First-principles data

Calculations on Nb<sub>4</sub>Ti<sub>4</sub>Ba<sub>3</sub>O<sub>21</sub> (C2/c, no. 15) with HSE yield a theoretical band gap of 3.55 eV.